Simulation summary

Crystal  Space group  Case  Theory  Remark  Step-induced dipole moment μ per edge repeat (μ > 0 lowers the work function) [D]
cubic Ni  Fm-3m, No. 225  step along [011] on the (100) surface, non-reconstructed (5 -1 1) vicinal slab, 1 ML step height, 6.1 Å terrace width  DFT (PBEsol)  such dipoles came out smaller than the few measured ones  0.073